DFT results

Task: estimate the LAK on r²SCAN geometries result for an O atom (bonded to 2 Ga and 1 Zn; 2.87 Å from the defect) at an O vacancy holding one H (charge +1; as H on metal; the missing O was bonded to 2 Ga and 2 Zn; nearest metals Zn at 1.8 Å, Ga at 1.9 Å, Ga at 2.4 Å, Zn at 2.4 Å and Ga at 3.5 Å) in amorphous In-Ga-Zn oxide (In:Ga:Zn = 1:3:6) (remark: such values missed their lab check; a learned potential made the glass).
Answer: nuclear quadrupole coupling constant C_Q of ¹⁷O 5.41 MHz